Relaxed structures from a DFT study of the etch step (*Ge)(*GeH)2Ge(OCH3) + HF(g) → (*Ge)(*GeH)GeF(OCH3) + *GeH2 (HF breaking the Ge-Ge chain bond) on Ge(110), with one H on each top Ge atom

They can include metastable forms, forms that only their symmetry keeps from distorting, and reference structures, such as a clean host or a free molecule. Many lattices were held, and may come from another functional. Learned potentials proposed many of the starting structures, and made any amorphous part.

A slab (1 C, 1 F, 60 Ge, 27 H and 1 O atoms), relaxed in r2SCAN+rVV10 with the first 24 atoms held:
90
Lattice="11.9997 0 0 0 11.3135 0 0 0 25" pbc="T T F"
H 2 0.518 6
H 6 0.518 6
H 10 0.518 6
H 0 3.724 6
H 4 3.724 6
H 8 3.724 6
H 2 6.175 6
H 6 6.175 6
H 10 6.175 6
H 0 9.381 6
H 4 9.381 6
H 8 9.381 6
Ge 2 1.414 7.253
Ge 6 1.414 7.253
Ge 10 1.414 7.253
Ge 0 2.828 7.253
Ge 4 2.828 7.253
Ge 8 2.828 7.253
Ge 2 7.071 7.253
Ge 6 7.071 7.253
Ge 10 7.071 7.253
Ge 0 8.485 7.253
Ge 4 8.485 7.253
Ge 8 8.485 7.253
Ge 2.001 0.001 9.239
Ge 10 0 9.239
Ge 0.001 4.244 9.24
Ge 4.001 4.244 9.24
Ge 8.001 4.245 9.238
Ge 2.002 5.658 9.238
Ge 6 5.658 9.24
Ge 10.001 5.657 9.238
Ge 0.001 9.899 9.24
Ge 3.998 9.897 9.241
Ge 8.002 9.896 9.242
Ge 6.001 11.308 9.228
Ge 2.001 1.412 11.238
Ge 5.999 1.418 11.213
Ge 10.001 1.413 11.238
Ge 0.001 2.831 11.24
Ge 3.999 2.834 11.242
Ge 8.001 2.833 11.236
Ge 2.002 7.066 11.239
Ge 6 7.068 11.242
Ge 10.002 7.068 11.237
Ge 0.002 8.486 11.24
Ge 4 8.488 11.243
Ge 8.002 8.487 11.245
Ge 2.001 0 13.236
Ge 0.003 4.24 13.24
Ge 4.004 4.239 13.249
Ge 7.999 4.254 13.231
Ge 2.002 5.657 13.24
Ge 10.008 5.66 13.238
Ge 0.004 9.893 13.241
Ge 4 9.898 13.244
Ge 8 9.898 13.248
Ge 6 11.31 13.196
Ge 10.003 11.308 13.233
Ge 5.996 5.668 13.253
Ge 1.997 1.417 15.221
Ge 5.983 1.427 15.159
Ge 10.02 1.411 15.219
Ge 0.006 2.813 15.221
Ge 3.977 2.825 15.246
Ge 8.019 2.79 15.188
Ge 2.01 7.084 15.218
Ge 6.001 7.095 15.237
Ge 9.996 7.087 15.214
Ge 0.004 8.463 15.22
Ge 4.002 8.483 15.232
Ge 8 8.482 15.236
O 6.01 0.166 16.447
H 8.079 3.732 16.433
H 1.985 0.507 16.473
H 10.003 0.515 16.481
H 0.001 3.712 16.482
H 3.969 3.732 16.488
H 2.011 6.176 16.472
H 5.998 6.181 16.487
H 10 6.172 16.465
H 0.002 9.371 16.475
H 3.978 9.388 16.483
H 8.026 9.384 16.491
H 6.844 3.847 17.503
C 6.156 0.579 17.799
H 7.147 1.019 17.981
H 5.396 1.313 18.092
F 6.165 3.898 18.143
H 6.05 11.004 18.427

A slab (1 C, 1 F, 60 Ge, 27 H and 1 O atoms), relaxed in r2SCAN+rVV10 with the first 24 atoms held:
90
Lattice="11.9997 0 0 0 11.3135 0 0 0 25" pbc="T T F"
H 2 0.518 6
H 6 0.518 6
H 10 0.518 6
H 0 3.724 6
H 4 3.724 6
H 8 3.724 6
H 2 6.175 6
H 6 6.175 6
H 10 6.175 6
H 0 9.381 6
H 4 9.381 6
H 8 9.381 6
Ge 2 1.414 7.253
Ge 6 1.414 7.253
Ge 10 1.414 7.253
Ge 0 2.828 7.253
Ge 4 2.828 7.253
Ge 8 2.828 7.253
Ge 2 7.071 7.253
Ge 6 7.071 7.253
Ge 10 7.071 7.253
Ge 0 8.485 7.253
Ge 4 8.485 7.253
Ge 8 8.485 7.253
Ge 2.011 0.009 9.238
Ge 4.003 4.232 9.249
Ge 7.991 4.237 9.234
Ge 11.996 4.235 9.236
Ge 1.999 5.646 9.23
Ge 5.995 5.659 9.238
Ge 9.998 5.655 9.234
Ge 0.017 9.916 9.226
Ge 4.001 9.901 9.249
Ge 7.992 9.902 9.239
Ge 9.997 11.303 9.231
Ge 6 0.009 9.265
Ge 9.989 1.391 11.23
Ge 8.004 2.826 11.233
Ge 11.989 2.799 11.217
Ge 1.997 7.053 11.223
Ge 5.983 7.081 11.229
Ge 10.031 7.141 11.176
Ge 0.029 8.525 11.223
Ge 7.991 8.496 11.237
Ge 1.999 1.39 11.256
Ge 5.994 1.395 11.309
Ge 3.998 2.808 11.252
Ge 3.978 8.485 11.25
Ge 8.108 4.392 13.099
Ge 4.04 4.212 13.248
Ge 11.986 4.231 13.183
Ge 2.003 5.59 13.184
Ge 6.025 5.659 13.209
Ge 10.084 5.766 13.155
Ge 9.974 11.309 13.245
Ge 1.988 0.001 13.281
Ge 3.941 9.818 13.311
Ge 7.993 9.866 13.269
Ge 11.987 9.901 13.255
Ge 5.954 11.217 13.295
H 6.838 2.344 14.632
Ge 8.148 3.037 15.066
Ge 1.93 1.47 15.239
Ge 9.963 1.458 15.196
Ge 11.946 2.849 15.181
Ge 1.948 6.957 15.169
Ge 6 7.026 15.219
Ge 10.003 7.084 15.203
Ge 0.016 8.44 15.212
Ge 7.984 8.438 15.242
Ge 3.931 2.861 15.291
Ge 3.942 8.315 15.258
Ge 5.551 1.027 15.453
O 4.588 11.112 16.345
H 7.87 3.796 16.366
H 11.93 3.766 16.429
H 1.884 6.042 16.417
H 10.017 6.103 16.402
H 1.842 0.591 16.506
H 9.888 0.629 16.495
H 3.921 3.79 16.521
H 6.043 6.087 16.451
H 0.073 9.328 16.481
H 7.986 9.351 16.492
H 3.815 8.991 16.626
F 6.865 1.095 16.657
C 4.399 0.008 17.738
H 4.005 1.011 17.954
H 3.669 10.587 18.091
H 5.337 11.189 18.285

A slab (1 C, 1 F, 60 Ge, 27 H and 1 O atoms), relaxed in r2SCAN+rVV10 with the first 24 atoms held:
90
Lattice="11.9997 0 0 0 11.3135 0 0 0 25" pbc="T T F"
H 2 0.518 6
H 6 0.518 6
H 10 0.518 6
H 0 3.724 6
H 4 3.724 6
H 8 3.724 6
H 2 6.175 6
H 6 6.175 6
H 10 6.175 6
H 0 9.381 6
H 4 9.381 6
H 8 9.381 6
Ge 2 1.414 7.253
Ge 6 1.414 7.253
Ge 10 1.414 7.253
Ge 0 2.828 7.253
Ge 4 2.828 7.253
Ge 8 2.828 7.253
Ge 2 7.071 7.253
Ge 6 7.071 7.253
Ge 10 7.071 7.253
Ge 0 8.485 7.253
Ge 4 8.485 7.253
Ge 8 8.485 7.253
Ge 2.001 0 9.238
Ge 10 0.001 9.238
Ge -0.001 4.243 9.239
Ge 3.999 4.245 9.239
Ge 7.999 4.244 9.24
Ge 1.999 5.659 9.239
Ge 5.999 5.658 9.24
Ge 9.999 5.657 9.238
Ge 0 9.899 9.241
Ge 4 9.897 9.242
Ge 8.003 9.897 9.241
Ge 6.002 11.308 9.229
Ge 2.001 1.413 11.237
Ge 6.004 1.415 11.216
Ge 10 1.413 11.237
Ge 0 2.83 11.239
Ge 4.002 2.83 11.234
Ge 8.001 2.834 11.24
Ge 2 7.071 11.236
Ge 6.001 7.071 11.239
Ge 9.999 7.065 11.238
Ge 4 8.49 11.246
Ge 8.002 8.489 11.245
Ge 11.997 8.487 11.239
Ge 10 0.003 13.237
Ge -0.001 4.239 13.24
Ge 7.999 4.24 13.245
Ge 4.005 4.256 13.224
Ge 1.995 5.66 13.235
Ge 6.007 5.671 13.248
Ge 10 5.657 13.24
Ge 8.005 9.897 13.249
Ge 11.997 9.895 13.24
Ge 2.001 11.307 13.232
Ge 6.004 11.31 13.202
Ge 4.004 9.897 13.252
Ge 1.981 1.414 15.216
Ge 6.011 1.433 15.163
Ge 9.998 1.423 15.222
Ge 3.978 2.8 15.184
Ge 8.017 2.83 15.243
Ge 11.993 2.815 15.223
Ge 2.006 7.083 15.214
Ge 6.001 7.096 15.232
Ge 9.994 7.083 15.218
Ge 0 8.462 15.216
Ge 4 8.48 15.24
Ge 8.001 8.482 15.238
H 3.918 3.746 16.425
O 5.979 0.185 16.465
H 2.004 0.517 16.478
H 10.005 0.514 16.475
H 0.003 3.717 16.481
H 8.028 3.741 16.482
H 1.997 6.167 16.464
H 6.004 6.177 16.478
H 10.005 6.17 16.469
H 0.003 9.37 16.472
H 3.972 9.378 16.496
H 8.02 9.385 16.491
H 5.141 3.896 17.505
C 5.773 0.619 17.803
H 4.784 1.083 17.93
H 6.534 1.339 18.127
F 5.815 3.964 18.147
H 5.824 11.049 18.445

A slab (1 C, 1 F, 60 Ge, 27 H and 1 O atoms), relaxed in r2SCAN+rVV10 with the first 24 atoms held:
90
Lattice="11.9997 0 0 0 11.3135 0 0 0 25" pbc="T T F"
H 2 0.518 6
H 6 0.518 6
H 10 0.518 6
H 0 3.724 6
H 4 3.724 6
H 8 3.724 6
H 2 6.175 6
H 6 6.175 6
H 10 6.175 6
H 0 9.381 6
H 4 9.381 6
H 8 9.381 6
Ge 2 1.414 7.253
Ge 6 1.414 7.253
Ge 10 1.414 7.253
Ge 0 2.828 7.253
Ge 4 2.828 7.253
Ge 8 2.828 7.253
Ge 2 7.071 7.253
Ge 6 7.071 7.253
Ge 10 7.071 7.253
Ge 0 8.485 7.253
Ge 4 8.485 7.253
Ge 8 8.485 7.253
Ge 2.001 -0.001 9.238
Ge 9.999 0.001 9.239
Ge -0.001 4.243 9.239
Ge 3.999 4.245 9.239
Ge 8 4.245 9.24
Ge 1.999 5.658 9.238
Ge 6 5.658 9.241
Ge 10 5.657 9.237
Ge 0 9.899 9.24
Ge 4 9.896 9.241
Ge 8.002 9.896 9.242
Ge 6.001 11.307 9.228
Ge 2 1.412 11.236
Ge 6.001 1.415 11.214
Ge 9.998 1.412 11.238
Ge -0.001 2.829 11.239
Ge 4 2.829 11.235
Ge 7.999 2.833 11.24
Ge 2.001 7.07 11.237
Ge 6.002 7.068 11.242
Ge 10 7.066 11.236
Ge 0 8.486 11.239
Ge 4.001 8.488 11.245
Ge 8.002 8.489 11.246
Ge 10.001 0.002 13.238
Ge 0 4.239 13.238
Ge 7.999 4.236 13.247
Ge 4.004 4.253 13.227
Ge 1.996 5.66 13.236
Ge 10 5.655 13.235
Ge 4.005 9.898 13.249
Ge 11.998 9.895 13.238
Ge 2.002 11.307 13.23
Ge 6.004 11.312 13.201
Ge 6.007 5.667 13.251
Ge 8.005 9.898 13.251
Ge 1.983 1.412 15.215
Ge 6.016 1.431 15.165
Ge 10.004 1.421 15.223
Ge 3.98 2.798 15.189
Ge 8.022 2.827 15.245
Ge 11.997 2.815 15.221
Ge 2.007 7.087 15.214
Ge 6.001 7.095 15.235
Ge 9.994 7.08 15.212
Ge 4.002 8.482 15.237
Ge 8.001 8.48 15.239
Ge 11.998 8.462 15.213
H 3.909 3.745 16.429
O 6.006 0.166 16.451
H 2.001 0.514 16.476
H 10.017 0.51 16.475
H 0.007 3.717 16.48
H 8.033 3.739 16.484
H 2 6.173 16.466
H 6.003 6.175 16.482
H 10.006 6.168 16.464
H -0.001 9.37 16.469
H 3.977 9.383 16.492
H 8.026 9.378 16.494
H 5.148 3.873 17.508
C 5.994 0.581 17.811
H 6.823 1.262 18.043
H 5.053 1.084 18.073
F 5.829 3.902 18.146
H 6.092 10.996 18.427

A slab (1 C, 1 F, 60 Ge, 27 H and 1 O atoms), relaxed in r2SCAN+rVV10 with the first 24 atoms held:
90
Lattice="11.9997 0 0 0 11.3135 0 0 0 25" pbc="T T F"
H 2 0.518 6
H 6 0.518 6
H 10 0.518 6
H 0 3.724 6
H 4 3.724 6
H 8 3.724 6
H 2 6.175 6
H 6 6.175 6
H 10 6.175 6
H 0 9.381 6
H 4 9.381 6
H 8 9.381 6
Ge 2 1.414 7.253
Ge 6 1.414 7.253
Ge 10 1.414 7.253
Ge 0 2.828 7.253
Ge 4 2.828 7.253
Ge 8 2.828 7.253
Ge 2 7.071 7.253
Ge 6 7.071 7.253
Ge 10 7.071 7.253
Ge 0 8.485 7.253
Ge 4 8.485 7.253
Ge 8 8.485 7.253
Ge 2.001 0 9.239
Ge 10 0 9.238
Ge 0 4.242 9.239
Ge 4 4.245 9.24
Ge 8 4.246 9.239
Ge 1.999 5.658 9.238
Ge 6 5.659 9.241
Ge 10.001 5.658 9.238
Ge 0.001 9.9 9.24
Ge 3.998 9.896 9.242
Ge 8.001 9.897 9.241
Ge 5.999 11.308 9.227
Ge 2.002 1.412 11.238
Ge 5.999 1.415 11.212
Ge 10.001 1.412 11.237
Ge 0.001 2.829 11.239
Ge 4.001 2.833 11.239
Ge 8 2.829 11.234
Ge 2.001 7.066 11.237
Ge 6 7.07 11.241
Ge 10.002 7.071 11.235
Ge 0.002 8.489 11.241
Ge 3.999 8.487 11.245
Ge 8.002 8.489 11.244
Ge 2.004 0.005 13.241
Ge 0.004 4.24 13.237
Ge 4.004 4.242 13.242
Ge 7.998 4.253 13.226
Ge 2.002 5.657 13.237
Ge 5.997 5.669 13.249
Ge 10.007 5.659 13.233
Ge 0.005 9.9 13.241
Ge 3.998 9.897 13.249
Ge 8.003 9.897 13.248
Ge 6.001 11.305 13.193
Ge 10.002 11.312 13.235
Ge 2.003 1.427 15.224
Ge 5.989 1.424 15.153
Ge 10.018 1.42 15.22
Ge 0.008 2.818 15.221
Ge 3.989 2.828 15.235
Ge 8.016 2.801 15.19
Ge 2.006 7.084 15.214
Ge 6.001 7.096 15.232
Ge 9.996 7.084 15.211
Ge 0.002 8.464 15.214
Ge 4 8.481 15.239
Ge 8.002 8.48 15.235
O 5.996 0.169 16.448
H 8.064 3.745 16.433
H 1.993 0.517 16.478
H 10.001 0.521 16.48
H 3.988 3.739 16.476
H 11.997 3.723 16.478
H 1.994 6.171 16.466
H 6 6.177 16.479
H 10.007 6.17 16.463
H 0 9.369 16.472
H 3.976 9.381 16.494
H 8.027 9.379 16.49
H 6.83 3.888 17.553
C 5.974 0.596 17.804
H 5.127 1.263 18.013
H 6.898 1.121 18.08
F 6.181 3.936 18.221
H 5.88 11.016 18.427

A slab (1 C, 1 F, 60 Ge, 27 H and 1 O atoms), relaxed in r2SCAN+rVV10 with the first 24 atoms held:
90
Lattice="11.9997 0 0 0 11.3135 0 0 0 25" pbc="T T F"
H 2 0.518 6
H 6 0.518 6
H 10 0.518 6
H 0 3.724 6
H 4 3.724 6
H 8 3.724 6
H 2 6.175 6
H 6 6.175 6
H 10 6.175 6
H 0 9.381 6
H 4 9.381 6
H 8 9.381 6
Ge 2 1.414 7.253
Ge 6 1.414 7.253
Ge 10 1.414 7.253
Ge 0 2.828 7.253
Ge 4 2.828 7.253
Ge 8 2.828 7.253
Ge 2 7.071 7.253
Ge 6 7.071 7.253
Ge 10 7.071 7.253
Ge 0 8.485 7.253
Ge 4 8.485 7.253
Ge 8 8.485 7.253
Ge 2.001 0 9.236
Ge 5.999 -0.001 9.237
Ge 0 4.243 9.237
Ge 4.001 4.243 9.241
Ge 7.998 4.243 9.239
Ge 2.001 5.657 9.238
Ge 5.999 5.659 9.24
Ge 9.999 5.657 9.237
Ge 0.001 9.899 9.239
Ge 4 9.898 9.24
Ge 7.998 9.899 9.241
Ge 10 11.311 9.236
Ge 2.003 1.412 11.232
Ge 5.999 1.413 11.235
Ge 10.003 1.412 11.23
Ge 0.003 2.83 11.232
Ge 4.001 2.833 11.245
Ge 8.001 2.828 11.236
Ge 2.004 7.07 11.234
Ge 5.998 7.067 11.242
Ge 9.999 7.071 11.232
Ge 0.002 8.486 11.238
Ge 4.001 8.491 11.243
Ge 7.999 8.488 11.243
Ge 1.997 0.007 13.232
Ge 10.006 -0.001 13.227
Ge 8.001 4.249 13.227
Ge 0.003 4.251 13.222
Ge 2.003 5.662 13.234
Ge 5.996 5.659 13.247
Ge 10.004 5.663 13.23
Ge 0.005 9.896 13.236
Ge 8.007 9.898 13.248
Ge 5.998 11.3 13.23
Ge 3.998 4.235 13.254
Ge 3.99 9.894 13.251
Ge 1.977 1.409 15.224
Ge 10.029 1.436 15.196
Ge 6.009 1.472 15.17
Ge 0.014 2.835 15.198
Ge 3.966 2.809 15.248
Ge 8.037 2.83 15.212
Ge 2.004 7.082 15.216
Ge 5.999 7.091 15.224
Ge 10.004 7.082 15.212
Ge 0.004 8.469 15.216
Ge 3.997 8.476 15.238
Ge 8.005 8.47 15.227
H 1.921 0.495 16.461
H 10.048 0.529 16.453
H 0.002 3.735 16.457
H 3.985 3.708 16.499
H 8.03 3.731 16.463
H 1.994 6.166 16.465
H 6.004 6.176 16.474
H 10.01 6.167 16.462
H 0.002 9.374 16.473
H 3.978 9.376 16.492
H 8.024 9.372 16.485
O 6.014 0.339 16.633
H 4.66 0.235 17.372
H 7.932 0.598 17.415
C 6.885 0.653 17.727
F 3.881 0.247 17.942
H 6.677 1.649 18.135
H 6.706 11.225 18.508

A slab (1 C, 1 F, 60 Ge, 27 H and 1 O atoms), relaxed in r2SCAN+rVV10 with the first 24 atoms held:
90
Lattice="11.9997 0 0 0 11.3135 0 0 0 25" pbc="T T F"
H 2 0.518 6
H 6 0.518 6
H 10 0.518 6
H 0 3.724 6
H 4 3.724 6
H 8 3.724 6
H 2 6.175 6
H 6 6.175 6
H 10 6.175 6
H 0 9.381 6
H 4 9.381 6
H 8 9.381 6
Ge 2 1.414 7.253
Ge 6 1.414 7.253
Ge 10 1.414 7.253
Ge 0 2.828 7.253
Ge 4 2.828 7.253
Ge 8 2.828 7.253
Ge 2 7.071 7.253
Ge 6 7.071 7.253
Ge 10 7.071 7.253
Ge 0 8.485 7.253
Ge 4 8.485 7.253
Ge 8 8.485 7.253
Ge 2.002 0.001 9.238
Ge 6 0 9.242
Ge 9.998 0.001 9.238
Ge 0 4.242 9.237
Ge 4.003 4.243 9.239
Ge 7.997 4.242 9.238
Ge 2 5.655 9.236
Ge 6 5.659 9.243
Ge 9.999 5.655 9.235
Ge 0.001 9.902 9.239
Ge 4 9.899 9.237
Ge 8 9.899 9.237
Ge 2.006 1.415 11.236
Ge 10 1.414 11.235
Ge 0.002 2.824 11.23
Ge 4.006 2.835 11.243
Ge 7.997 2.831 11.239
Ge 1.999 7.067 11.231
Ge 6 7.069 11.245
Ge 10.003 7.069 11.229
Ge 0.001 8.489 11.237
Ge 4 8.484 11.231
Ge 8.001 8.485 11.232
Ge 6.001 1.407 11.251
Ge 2.001 0.001 13.232
Ge 10.002 0.001 13.233
Ge 0 4.229 13.227
Ge 4.012 4.26 13.235
Ge 7.992 4.263 13.223
Ge 1.993 5.648 13.224
Ge 10.009 5.652 13.221
Ge 0.001 9.897 13.24
Ge 3.985 9.88 13.237
Ge 8.018 9.881 13.237
Ge 6.001 11.271 13.242
Ge 6.001 5.699 13.276
Ge 2.002 1.424 15.215
Ge 10.004 1.427 15.213
Ge 6.009 1.457 15.175
Ge 0.005 2.812 15.214
Ge 3.987 2.829 15.211
Ge 8.024 2.839 15.199
Ge 1.993 7.064 15.2
Ge 10.006 7.066 15.2
Ge 0 8.457 15.21
Ge 3.966 8.476 15.226
Ge 8.033 8.478 15.227
Ge 6.001 7.137 15.271
H 8.018 3.75 16.444
H 3.851 9.417 16.44
H 8.144 9.418 16.443
H 2.005 0.524 16.474
H 9.988 0.53 16.475
H 0.003 3.722 16.467
H 3.992 3.732 16.463
H 1.988 6.156 16.455
H 6 6.212 16.511
H 10.016 6.154 16.452
H 0.002 9.356 16.471
O 6.033 0.445 16.719
H 5.992 10.28 17.239
F 5.988 9.457 17.737
C 6.202 1.199 17.926
H 7.181 1.69 17.95
H 5.419 1.959 18.03
H 6.133 0.502 18.763

A slab (1 C, 1 F, 60 Ge, 27 H and 1 O atoms), relaxed in r2SCAN+rVV10 with the first 24 atoms held:
90
Lattice="11.9997 0 0 0 11.3135 0 0 0 25" pbc="T T F"
H 2 0.518 6
H 6 0.518 6
H 10 0.518 6
H 0 3.724 6
H 4 3.724 6
H 8 3.724 6
H 2 6.175 6
H 6 6.175 6
H 10 6.175 6
H 0 9.381 6
H 4 9.381 6
H 8 9.381 6
Ge 2 1.414 7.253
Ge 6 1.414 7.253
Ge 10 1.414 7.253
Ge 0 2.828 7.253
Ge 4 2.828 7.253
Ge 8 2.828 7.253
Ge 2 7.071 7.253
Ge 6 7.071 7.253
Ge 10 7.071 7.253
Ge 0 8.485 7.253
Ge 4 8.485 7.253
Ge 8 8.485 7.253
Ge 2.006 0.004 9.236
Ge 3.999 4.245 9.243
Ge 7.994 4.239 9.247
Ge 11.994 4.234 9.235
Ge 1.99 5.651 9.229
Ge 5.999 5.659 9.238
Ge 10 5.657 9.238
Ge 0.009 9.908 9.233
Ge 3.998 9.897 9.246
Ge 7.999 9.9 9.237
Ge 6 11.312 9.241
Ge 9.998 11.307 9.236
Ge 2.004 1.405 11.241
Ge 9.992 1.394 11.238
Ge 3.999 2.822 11.242
Ge 11.988 2.808 11.222
Ge 1.988 7.053 11.226
Ge 5.997 7.08 11.228
Ge 10.025 7.109 11.206
Ge 0.014 8.523 11.242
Ge 3.98 8.469 11.239
Ge 8.004 8.491 11.234
Ge 5.991 1.405 11.25
Ge 8.003 2.819 11.251
Ge 4.037 4.235 13.235
Ge 11.976 4.222 13.202
Ge 8.044 4.301 13.192
Ge 1.986 5.593 13.188
Ge 6.025 5.665 13.213
Ge 10.032 5.718 13.193
Ge 11.994 9.945 13.249
Ge 5.97 11.206 13.187
Ge 2.013 0.017 13.259
Ge 9.963 0.033 13.274
Ge 3.947 9.818 13.282
Ge 8.008 9.87 13.256
Ge 2.006 1.469 15.225
Ge 11.995 2.818 15.186
Ge 1.948 6.979 15.158
Ge 6.01 7.038 15.218
Ge 10.023 7.127 15.199
Ge 3.951 8.326 15.244
Ge 0.031 8.481 15.189
Ge 7.988 8.459 15.241
Ge 5.594 0.985 15.325
Ge 9.961 1.479 15.253
Ge 4.017 2.872 15.269
Ge 8.374 3.313 15.378
H 7.042 3.199 16.118
H 9.155 4.388 16.15
F 7.062 0.861 16.319
O 4.629 11.129 16.273
H 0 3.753 16.422
H 1.876 6.075 16.416
H 6.049 6.094 16.447
H 1.933 0.583 16.489
H 9.958 0.597 16.521
H 4.04 3.777 16.514
H 10.093 6.248 16.468
H 0.087 9.35 16.47
H 7.977 9.376 16.486
H 3.813 9.018 16.604
C 4.514 0.063 17.668
H 4.149 1.08 17.875
H 3.786 10.667 18.072
H 5.474 11.238 18.175

A slab (1 C, 1 F, 60 Ge, 27 H and 1 O atoms), relaxed in r2SCAN+rVV10 with the first 24 atoms held:
90
Lattice="11.9997 0 0 0 11.3135 0 0 0 25" pbc="T T F"
H 2 0.518 6
H 6 0.518 6
H 10 0.518 6
H 0 3.724 6
H 4 3.724 6
H 8 3.724 6
H 2 6.175 6
H 6 6.175 6
H 10 6.175 6
H 0 9.381 6
H 4 9.381 6
H 8 9.381 6
Ge 2 1.414 7.253
Ge 6 1.414 7.253
Ge 10 1.414 7.253
Ge 0 2.828 7.253
Ge 4 2.828 7.253
Ge 8 2.828 7.253
Ge 2 7.071 7.253
Ge 6 7.071 7.253
Ge 10 7.071 7.253
Ge 0 8.485 7.253
Ge 4 8.485 7.253
Ge 8 8.485 7.253
Ge 2.009 0.005 9.236
Ge 6.004 0.004 9.25
Ge 4.002 4.244 9.243
Ge 7.995 4.236 9.249
Ge 11.994 4.234 9.234
Ge 1.99 5.647 9.228
Ge 6.002 5.658 9.238
Ge 10 5.656 9.237
Ge 0.01 9.91 9.232
Ge 4.002 9.9 9.237
Ge 8.001 9.902 9.237
Ge 10 11.311 9.238
Ge 2.006 1.411 11.238
Ge 9.996 1.401 11.241
Ge 4.003 2.827 11.243
Ge 11.994 2.815 11.224
Ge 1.987 7.051 11.223
Ge 6.004 7.08 11.227
Ge 10.026 7.106 11.207
Ge 0.014 8.522 11.24
Ge 3.98 8.457 11.209
Ge 8.01 8.494 11.235
Ge 5.993 1.405 11.27
Ge 8.003 2.822 11.258
Ge 2.011 0.017 13.247
Ge 4.048 4.24 13.24
Ge 11.996 4.229 13.206
Ge 8.046 4.303 13.205
Ge 2.002 5.609 13.2
Ge 6.03 5.677 13.223
Ge 10.043 5.709 13.192
Ge 3.94 9.816 13.227
Ge 11.992 9.947 13.244
Ge 5.957 11.194 13.208
Ge 9.967 0.042 13.277
Ge 8.011 9.879 13.254
Ge 2.024 1.454 15.223
Ge 0.027 2.819 15.187
Ge 1.962 7.008 15.169
Ge 6.01 7.071 15.221
Ge 10.039 7.118 15.192
Ge 3.954 8.371 15.201
Ge 0.033 8.491 15.189
Ge 8.014 8.459 15.231
Ge 9.991 1.49 15.258
Ge 4.036 2.853 15.255
Ge 5.602 0.969 15.374
Ge 8.394 3.315 15.391
H 7.067 3.174 16.142
F 7.188 0.802 16.163
H 9.156 4.404 16.162
H 0.042 3.751 16.425
H 1.919 6.114 16.433
H 1.956 0.563 16.48
H 9.992 0.608 16.525
H 4.058 3.715 16.531
H 6.022 6.138 16.459
H 10.107 6.249 16.468
H 3.822 9.206 16.48
H 0.077 9.363 16.469
H 8.035 9.374 16.478
O 4.668 0.068 16.607
H 5.988 10 17.475
C 5.306 10.814 17.747
H 5.872 0.25 18.307
H 4.515 10.411 18.385

A slab (1 C, 1 F, 60 Ge, 27 H and 1 O atoms), relaxed in r2SCAN+rVV10 with the first 24 atoms held:
90
Lattice="11.9997 0 0 0 11.3135 0 0 0 25" pbc="T T F"
H 2 0.518 6
H 6 0.518 6
H 10 0.518 6
H 0 3.724 6
H 4 3.724 6
H 8 3.724 6
H 2 6.175 6
H 6 6.175 6
H 10 6.175 6
H 0 9.381 6
H 4 9.381 6
H 8 9.381 6
Ge 2 1.414 7.253
Ge 6 1.414 7.253
Ge 10 1.414 7.253
Ge 0 2.828 7.253
Ge 4 2.828 7.253
Ge 8 2.828 7.253
Ge 2 7.071 7.253
Ge 6 7.071 7.253
Ge 10 7.071 7.253
Ge 0 8.485 7.253
Ge 4 8.485 7.253
Ge 8 8.485 7.253
Ge 9.992 0.006 9.236
Ge 0.007 4.235 9.233
Ge 4.007 4.236 9.248
Ge 7.997 4.243 9.244
Ge 10.01 5.647 9.229
Ge 2.001 5.656 9.237
Ge 5.999 5.659 9.239
Ge 4.001 9.903 9.236
Ge 7.998 9.902 9.237
Ge 11.99 9.909 9.233
Ge 2 11.31 9.238
Ge 5.997 0.005 9.251
Ge 2.007 1.4 11.241
Ge 9.997 1.409 11.239
Ge 0.009 2.813 11.222
Ge 7.999 2.826 11.246
Ge 1.973 7.108 11.204
Ge 5.997 7.081 11.228
Ge 10.01 7.052 11.223
Ge 3.991 8.495 11.234
Ge 8.019 8.461 11.211
Ge 11.984 8.522 11.239
Ge 6.009 1.404 11.274
Ge 3.999 2.821 11.255
Ge 9.99 0.017 13.249
Ge 0.005 4.23 13.201
Ge 7.954 4.237 13.242
Ge 3.952 4.308 13.195
Ge 9.998 5.606 13.198
Ge 1.956 5.713 13.189
Ge 5.971 5.675 13.222
Ge 8.059 9.817 13.232
Ge 0.007 9.946 13.245
Ge 6.041 11.196 13.217
Ge 2.033 0.04 13.277
Ge 3.99 9.876 13.256
Ge 9.985 1.458 15.223
Ge 11.981 2.825 15.184
Ge 10.04 7.004 15.166
Ge 1.962 7.117 15.193
Ge 5.99 7.066 15.222
Ge 8.048 8.364 15.201
Ge 3.989 8.457 15.234
Ge 11.968 8.489 15.19
Ge 2.014 1.491 15.253
Ge 7.971 2.852 15.261
Ge 6.404 0.966 15.386
Ge 3.619 3.31 15.374
H 4.958 3.161 16.1
F 4.83 0.798 16.198
H 2.874 4.396 16.167
H 11.966 3.758 16.422
H 10.086 6.107 16.429
H 2.011 0.612 16.522
H 10.056 0.566 16.48
H 7.949 3.718 16.534
H 5.977 6.132 16.458
H 1.896 6.242 16.465
H 8.182 9.189 16.485
H 3.97 9.373 16.48
H 11.923 9.36 16.47
O 7.353 0.053 16.599
H 6.032 10.007 17.5
C 6.733 10.811 17.754
H 6.192 0.256 18.328
H 7.533 10.397 18.374
